gas-phase ligand-exchange reaction ScH$_2$Cl + BH$_3$ → ScH$_3$ + BH$_2$Cl; ωB97X-D3(BJ); Sc-H bond length in the first product (bond formed by the reaction): 1.82 Å; Mayer bond order of the new Sc-H bond in the first product: 0.96; Sc Hirshfeld charge (first product): 0.73 e